According to rVV10, Nb₂ReS₃Se₃ [Cm] has an average volume per atom of 20.7 Å3/atom.